| formula | symmetry | case | method | energy relative to the unstrained structure [meV per atom] | axial stress under uniaxial loading (tensile positive) [GPa] |
|---|---|---|---|---|---|
| GeSi5C2 | Pmm2 | under uniaxial strain of +1.2% in the [100] direction | hybrid DFT (HSE06) | 1.552 | 2.800 |